{"formula": "organosilicate glass (SiCOH) with one methyl group to each Si (modelled as Si22C22O33H66)", "case": "one H2O molecule, at one cell's bottleneck, centred 1.62 Å from the nearest atom of the undisturbed glass, closest contact H to O 1.94 Å", "xc": "r2SCAN+rVV10", "remark": "the glass is a bond-switching model", "jump length across the barrier [Å]": 4.5, "maximum host-atom displacement between the endpoints of the migration step [Å]": 0.8, "hopping barrier for that one jump from its shallower minimum, using coarser settings [eV]": 0.02, "single-hop migration barrier from the deeper site (coarser settings) [eV]": 0.43}
{"formula": "hydrogenated amorphous silicon carbonitride (a-SiCN:H, 21 at.% H, Si46N32C26H28 cell)", "case": "one Ar atom, at the bottleneck of one simulation cell, in a ring of 6 Si, 3 C and 3 N atoms, centered 0.64 Å from the nearest atom of the unperturbed glass, shortest contact Ar–H 2.30 Å", "xc": "r2SCAN+rVV10", "remark": "the glass is a bond-switching model; bonds of the glass change", "jump length across the barrier [Å]": 4.5, "maximum host-atom displacement between the endpoints of the migration step [Å]": 1.2, "hopping barrier for that one jump from its shallower minimum, using coarser settings [eV]": 2.17, "single-hop migration barrier from the deeper site (coarser settings) [eV]": 2.65}
{"formula": "P-doped silica glass (PSG, atomic P/Si = 1/8, Si32P4O74 supercell)", "case": "one H2 molecule, one amorphous cell, at its Si7P1O8 ring bottleneck, nearest atom 2.16 Å from the center in the gas-free matrix, minimum penetrant–matrix distance H–O 2.18 Å", "xc": "r2SCAN+rVV10", "remark": "the glass is a bond-switching model", "jump length across the barrier [Å]": 7.5, "maximum host-atom displacement between the endpoints of the migration step [Å]": 0.1, "hopping barrier for that one jump from its shallower minimum, using coarser settings [eV]": 0.41, "single-hop migration barrier from the deeper site (coarser settings) [eV]": 0.46}
{"formula": "methyl-terminated OSG (SiCOH) with Me/Si ≈ 0.33 (Si30C10O55H30 cell)", "case": "one H2O molecule, diffusion bottleneck in a single cell, its center 1.86 Å from the closest atom of the guest-free glass, closest contact d(H–O) = 1.91 Å", "xc": "r2SCAN+rVV10", "remark": "the glass is a bond-switching model", "jump length across the barrier [Å]": 3.0, "maximum host-atom displacement between the endpoints of the migration step [Å]": 0.5, "hopping barrier for that one jump from its shallower minimum, using coarser settings [eV]": 0.19, "single-hop migration barrier from the deeper site (coarser settings) [eV]": 0.20}
{"formula": "low-density amorphous SiO2", "case": "one HCl molecule, passing through a ring of 8 Si and 8 O at one periodic cell's bottleneck, centred 2.79 Å from the nearest atom of the undisturbed structure, closest contact 1.77 Å between H of the gas and O of the glass", "xc": "r2SCAN+rVV10", "remark": "the glass is a bond-switching model; the top is approximate, as no saddle converged", "jump length across the barrier [Å]": 4.6, "maximum host-atom displacement between the endpoints of the migration step [Å]": 0.1, "hopping barrier for that one jump from its shallower minimum, using coarser settings [eV]": 0.28, "single-hop migration barrier from the deeper site (coarser settings) [eV]": 0.35}
{"formula": "Si36O75H6 model of amorphous SiO2 with a 1:6 OH-to-Si ratio", "case": "one H2O molecule, diffusion bottleneck in a single cell, its center 2.34 Å from the closest atom of the guest-free glass, closest contact d(H–O) = 2.34 Å", "xc": "r2SCAN+rVV10", "remark": "the glass is a bond-switching model; a lower path may be missing", "jump length across the barrier [Å]": 3.2, "maximum host-atom displacement between the endpoints of the migration step [Å]": 0.7, "hopping barrier for that one jump from its shallower minimum, using coarser settings [eV]": 0.27, "single-hop migration barrier from the deeper site (coarser settings) [eV]": 0.32}
{"formula": "a-SiOC (9 at.% C, H-free, Si42C10O64 supercell)", "case": "one triplet O2 molecule, bottleneck of a single cell, ring of 6 Si + 1 C + 5 O, center 1.7 Å from nearest unperturbed host atom, min. contact O–O 2.31 Å", "xc": "r2SCAN+rVV10", "remark": "the glass is a bond-switching model; the search can miss sites where the gas takes an electron or reacts", "jump length across the barrier [Å]": 8.2, "maximum host-atom displacement between the endpoints of the migration step [Å]": 0.0, "hopping barrier for that one jump from its shallower minimum, using coarser settings [eV]": 2.41, "single-hop migration barrier from the deeper site (coarser settings) [eV]": 2.43}
{"formula": "amorphous SiOCN with 11 at.% H (Si40O40N18C10H14 model)", "case": "one CH4 molecule, at one cell's bottleneck, in a ring of 9 Si, 2 C, 4 N and 3 O atoms, centred 1.66 Å from the nearest atom of the undisturbed glass, closest contact H to H 1.79 Å", "xc": "r2SCAN+rVV10", "remark": "the glass is a bond-switching model", "jump length across the barrier [Å]": 3.5, "maximum host-atom displacement between the endpoints of the migration step [Å]": 1.9, "hopping barrier for that one jump from its shallower minimum, using coarser settings [eV]": 0.17, "single-hop migration barrier from the deeper site (coarser settings) [eV]": 1.58}